crystal; space group; case; method; remark; result
clean (100) surface of TiN; -; "MoCl5 adsorbed on a full inhibitor layer of pyridine (bound by pyridine → C5H4N* + ½ H2; 4.5 per nm²), A = 1.78 nm², P = 10 Pa"; transition-state theory on rev-vdW-DF2//r2SCAN+rVV10; "not checked against measurements; each molecule is taken to wait as the bound ion; its electronic state is in doubt; the adsorbed precursor is ionized, so this holds only at about one per cell; with estimated vibrations"; log10 of the equilibrium fractional coverage by the intact molecule, ignoring reactions (400 °C) -0.1
interstitial H in amorphous In-Zn oxide (In:Zn = 1:2); -; 156-atom sample no. 1; HSE06 (relaxed in HSE06) + transition-state theory with r2SCAN prefactors; "a learned potential made the glass; the activation energy is too high, to judge by measurements"; "activation energy of the defect's diffusivity (charge +1, 100 to 400 °C) 1.12 eV; log10 of the diffusivity's Arrhenius prefactor in cm²/s (charge +1, 100 to 400 °C) -1.4"
H3PO4-assisted hydrolysis of the Si–Si bond in the silicon cluster model SiH(SiH3)2-SiH3 in aqueous solution; -; microsolvated by 3 extra waters, 1 mol/L etchant, associative route; r2SCAN-D4/SMD//B3LYP-D4; "this method missed its lab check; the change with temperature is unreliable"; "log10 of the Eyring rate per bond in s⁻¹ (80 °C, 1 mol/L of etchant) -12.3; log10 of the Eyring rate per bond in s⁻¹ (160 °C, 1 mol/L of etchant) -9.5"
single Ru adatom on the Ta_0.75Ga_0.25 top layer of Ta(110); -; -; PBEsol; "the same calculation in r2SCAN+rVV10 missed its lab check on metal adatoms; the added element's arrangement is assumed"; adsorption energy from the free atom (negative if bound) -7.553 eV
Si(100)-p(2×2) (clean, buckled dimers); -; "band of the antisymmetric Si-C stretch of CH3 bonded to Si (mixed with the rock of CH3 bonded to Si; one mode per cell) at the reacting site after the step SiMe3(NMe2) → SiMe3* + NMe2*, simulation cell of 1.2 nm²"; rev-vdW-DF2; the product may have lower forms; harmonic wavenumber 668 cm-1
vitreous SiO2; -; one Ar atom, at one supercell's bottleneck, ringed by 8 Si and 8 O atoms and centred 2.03 Å from the nearest atom of the empty host, with a closest Ar–O contact of 2.62 Å; PBE0-D3(BJ) on r2SCAN+rVV10 geometries; "not checked against measurements; a learned potential made the glass"; "barrier to permeation (highest point of the easiest path through the glass, relative to the free gas) 1.22 eV; barrier to diffusion (highest point of the easiest path through the glass, relative to the lowest site) 1.48 eV"
zinc-blende boron phosphide; -; F_P, 1×10²⁰ cm⁻³ neutral defects, F displaced from the lattice site after relaxation; r2SCAN + T-matrix and Boltzmann transport; this method missed its lab check; "reduction of the lattice thermal conductivity at 300 K 70 %; added thermal resistivity at 300 K 5.1 m K/kW"
zinc-blende-type GaN alloyed with Zn and Hf at cation fractions of 4.17% and 4.17%, respectively; -; cell and ions relaxed to zero stress, single Ga44Zn2Hf2N48 SQS cell; LDA; not checked against measurements; lattice constant a 4.478 Å
amorphous Al2O3 with 7.2 OH per nm²; -; "reaction [C11H19O2]* + Mo(CO)6 → [C11H19O2]Mo(CO)5* + CO at a full inhibitor layer of 2,2,6,6-tetramethyl-3,5-heptanedione (enol) (bound by Hthd + OH* → C11H19O2* + H2O; 1.8 per nm²), 1.11 nm² cell, gas at 10 Pa"; transition-state theory on rev-vdW-DF2//r2SCAN+rVV10; "not checked against measurements; one patch of a glass that a learned potential made; the slab has a lower form; with estimated vibrations"; "Arrhenius activation energy of the reaction from the adsorbed state (250 °C) 1.97 eV; log10 of the rate constant of the reaction from the adsorbed state in s⁻¹ (250 °C) -6.7; log10 of the reverse rate constant in s⁻¹ (250 °C) 7.1; log10 of the reaction probability per collision (250 °C) -21.0"
rutile magnesium fluoride; -; W_Mg; HSE06; -; "distance from the W atom to its nearest neighbour, F (charge +4) 1.86 Å; displacement of the W atom from the lattice site (charge +4) 0.53 Å; distance from the W atom to its nearest neighbour, F (charge +3) 1.85 Å; displacement of the W atom from the lattice site (charge +3) 0.00 Å; distance from the W atom to its nearest neighbour, F (charge +2) 1.94 Å; displacement of the W atom from the lattice site (charge +2) 0.00 Å"
polar orthorhombic (Pca21) ZrO2 with Sn on 3.12% of the cation sites; -; stress-free, one quasi-random Zr31SnO64 cell, lowest unconstrained path found for polarization reversal in 32 formula units; HSE06 on r2SCAN+rVV10 geometries; -; computed band gap (at the transition state) 5.7 eV
H migration (outward) at RuAl(100) (Al termination); -; H adlayer at 9.8 at./nm² (7 at./cell), only the most weakly held atom starting below the surface, from its energetically preferred site within a depth of 2.15 Å to its preferred surface site; rev-vdW-DF2; not checked against measurements; "overall barrier (without zero-point energy) 0.20 eV; zero-point correction to the barrier -0.03 eV; rate prefactor (300 °C) 1.1e+13 s⁻¹"
an adatom of Li on free-standing monolayer 2H-MoS2; -; -; r2SCAN+rVV10; "depends on the cell's size; a carrier spreads over the cell; not checked against measurements"; binding energy of the free neutral atom to the sheet (positive if bound) 2.00 eV
GeSi3; P-4m2; interstitial Li, an ordered alloy; HSE06 + a hydrogenic model with r2SCAN's band mass; "a lower state may be missing; this method missed its lab check"; "transition level above valence band (+1/0) 0.90 eV; transition level below conduction band (+1/0) 0.03 eV"
m-hafnium dioxide; -; (H_i + N_i) complex, charge -1, spin 1/2, about C1 symmetry, nucleus: Hf with 7 O at 2.05 to 2.36 Å and 1 N at 2.32 Å, 2.32 Å from the atom with the most spin; HSE06; "this charge is never the stable one; the isotropic part lacks core polarization"; "isotropic ¹⁷⁷Hf hyperfine coupling a 37.0 MHz; axial ¹⁷⁷Hf hyperfine coupling b (A∥ = a + 2b) 4.79 MHz"
the first intermediate in the aqueous cleavage of the Si-Si bond of SiH2(OH)-SiH2SiH3 (a cluster model of silicon) by F⁻; -; "3 further explicit waters, etchant at 1 mol/L, associative path; at this point: adduct"; ωB97M-V/SMD//B3LYP-D4; -; "Si-Si Wiberg bond order (bond to the leaving group) 0.92; intrinsic atomic orbital charge on the central Si 0.95 e; intrinsic atomic orbital charge on the leaving Si 0.12 e; Si-F Wiberg bond order (new bond) 0.40"
one V atom on free-standing monolayer h-BN with a six-atom hole (one ring) whose 6 rim atoms each carry one H; -; adsorbed state, 72-atom supercell of the sheet; r2SCAN+rVV10; -; "highest filled level relative to the vacuum (on the atom's side) -3.44 eV; lowest empty level relative to the vacuum (on the atom's side) -2.28 eV"
gaseous Pd(OAc)⁺; -; singlet, cation of: (acetato)palladium; ωB97M-V//ωB97X-D3(BJ); -; electronic energy of the triplet relative to the singlet 0.45 eV
the gas-phase ligand exchange TiBr4 + Al(N(CH3)2)3 → Ti(N(CH3)2)Br3 + Al(N(CH3)2)2Br; -; -; ωB97X-D3(BJ); -; "Ti-N distance (new bond in the first product) 1.81 Å; Ti-N Mayer bond order (new bond in the first product) 1.26; Hirshfeld charge on the Ti in the first product 0.36 e; Al-Br distance (new bond in the second product) 2.26 Å; Al-Br Mayer bond order (new bond in the second product) 1.12; Hirshfeld charge on the Al in the second product 0.54 e"
ZrAl; Cmcm; Zr_i; r²SCAN; "not checked against measurements; its lowest form is Zr on Al's site plus Al interstitial"; "migration volume (along c) -2.2 Å³; Vineyard attempt frequency (along c) 6.2 THz; magnitude of the saddle's imaginary frequency (along c) 0.6 THz"
single S dopant replacing a host atom 2.3 Å under the Pt(111) surface; -; off-site relaxation of S; BEEF-vdW on rescaled rev-vdW-DF2 geometries; the same calculation in rev-vdW-DF2 missed its lab check on pure metals; "substitution energy (S taken from gaseous H2S minus H2, Pt returned to solid Pt) 0.64 eV; segregation energy (from the like site 4.6 Å deep, negative if this site is favored) -0.30 eV"
trigonal LN; -; W_Li; HSE06; "spin-orbit coupling matters here, and is left out; less sure for a partly filled d or f shell; a charge may not be stable; the host's gap is unsure"; "transition level above valence band (+4/+3) 3.78 eV; transition level below conduction band (+4/+3) 1.45 eV; transition level above valence band (+3/+2) 3.84 eV; transition level below conduction band (+3/+2) 1.39 eV; transition level above valence band (+2/+1) 4.08 eV; transition level below conduction band (+2/+1) 1.15 eV"
P42/nmc-phase Hf0.75Zr0.25O2 with 4.69% O-site vacancies left uncompensated; -; cell and ions relaxed to zero stress, single Hf24Zr8O61 SQS cell; HSE06 on r2SCAN+rVV10 geometries; not checked against measurements; computed band gap (counting any defect levels) 1.6 eV
gas-phase dissociative ionization e⁻ + GeMe2Cl → GeMeCl⁺ + CH3 + 2 e⁻; -; -; B2GP-PLYP-D3(BJ)//ωB97X-D3(BJ); not checked against measurements; thermochemical threshold energy at 0 K 10.44 eV
hafnium mononitride; Fm-3m; Al_N, element-rich limits at μi = μi(pure element) or where a vacancy formation energy reaches zero, other compounds neglected; PBEsol on r2SCAN geometries; not checked against measurements; "solution energy (Hf-rich, Al from bulk Al) 5.17 eV; solution energy (N-rich, Al from bulk Al) 7.06 eV"
isolated neutral Be–Mo atom pair; -; lowest-lying state found, measured from the free-atom dissociation limit; scalar-relativistic CCSD(T); not checked against measurements; "interaction energy (0.35 Å apart) 1021.0 eV; interaction energy (0.4 Å apart) 720.9 eV; interaction energy (0.45 Å apart) 520.6 eV; interaction energy (0.5 Å apart) 384.7 eV; interaction energy (0.6 Å apart) 223.2 eV; interaction energy (0.7 Å apart) 136.2 eV"
Rh self-diffusion along the coincidence interface of Rh(111) with O-terminated α-quartz SiO2(0001); -; matched at 13:4 surface cells, rotated by 13.9°, SiO2 strained by -1.5% and -1.5%; PBEsol; "the same calculation in r2SCAN missed its lab check; an idealized interface; metastable, as the host can rebuild around the defect"; formation energy of the Rh self-interstitial 1.12 eV
bare Mo(110); -; "reaction SiH2(NEt2)2 → SiH(NEt2)2* + H* (SiH2(NEt2)2 = bis(diethylamino)silane) at a full inhibitor layer of (dimethylamino)trimethylsilane (bound by SiMe3(NMe2) → SiC5H14N* + ½ H2; 2.0 per nm²), less one molecule per cell,, 1.54 nm² cell, gas at 10 Pa"; transition-state theory on optB88-vdW//r2SCAN+rVV10; "not checked against measurements; assumes that the H is carried off; with estimated vibrations"; "log10 of the net rate per site in s⁻¹, ignoring competing reactions (150 °C) 4.3; log10 of the net rate per site in s⁻¹, ignoring competing reactions (250 °C) 4.2; log10 of the net rate per site in s⁻¹, ignoring competing reactions (350 °C) 4.2"
bare Cu(111); -; (diethylamino)trimethylsilane adsorbed, 0.88 nm² cell; rev-vdW-DF2//r2SCAN+rVV10; this method missed its lab check on desorption; molecular adsorption energy (negative if bound) -0.67 eV
gaseous PMe3; -; name: trimethylphosphine; ωB97M-V//ωB97X-D3(BJ); not checked against measurements; adiabatic ionization energy 7.79 eV
a-Ga-Zn-O (cation ratio Ga:Zn = 2:1); -; "Ga atom (neighbours O at 1.81, 1.87, 1.99 and 2.02 Å; nearest metal Ga at 3.05 Å; 1.84 Å from the defect) at an O vacancy (charge +1; the missing O was bonded to 3 Ga; nearest metals Ga at 1.8 Å, Ga at 1.8 Å, Ga at 2.6 Å, Ga at 3.5 Å and Ga at 3.5 Å)"; HSE06 on r2SCAN geometries; "not checked against measurements; a learned potential made the glass; this method's Ga and In couplings were 30 to 70% too small in two measured radicals; the isotropic part lacks core polarization; this form is never the stable one in HSE06"; "isotropic ⁶⁹Ga hyperfine coupling 231 MHz; principal ⁶⁹Ga hyperfine value (smallest in size) 214 MHz; principal ⁶⁹Ga hyperfine value (middle in size) 216 MHz; principal ⁶⁹Ga hyperfine value (largest in size) 262 MHz"
amorphous-phase InGaZnO4; -; "13 O atoms (those within 4 Å of the defect) at interstitial H (charge -1; as H on metal; nearest metals In at 1.8 Å, Zn at 2.0 Å, Ga at 2.9 Å, Ga at 3.0 Å and Ga at 3.2 Å)"; r²SCAN; "not checked against measurements; a learned potential made the glass; usually not the lowest form at this charge; includes a lasting rearrangement of the glass; without the cell's charged background, about 0.2 eV higher per unit of positive charge"; mean initial-state O 1s binding-energy shift (relative to the same atoms without the defect) 0.00 eV